DFT results

When PdSnSe₄ in C2/m is calculated with rev-vdW-DF2, the Hill shear modulus is 19.37 GPa, the polycrystalline Young's modulus (Hill) is 50.60 GPa and the Poisson's ratio (Hill) is 0.306. We ran r2SCAN meta-GGA on Ga₅P₂AsSb₂ in I4̄m2 and found that its mean atomic volume is 24.0 Å^3/atom. We ran GGA-PBEsol on ZrMo₂O₈ in C2/c (uniaxial strain ∥ [100]: +2%, transverse dimensions constant) and found that its static dielectric constant is 14.9. We ran SevenNet-0 (machine-learned potential) on AuGaSSe in I212121 (remark: doubtful: it relaxed to a cell whose proportions differ from the given one's by over 8%; without LO-TO splitting) and found that its maximum zone-center phonon frequency (no LO-TO splitting) is 283 cm-1.